DFT results

Task: estimate the GGA-PBEsol result for V$_3$Cr$_5$ (space group P4/mmm, no. 123) (+1% (110) biaxial strain).
Answer: volume 11.9 Å³/atom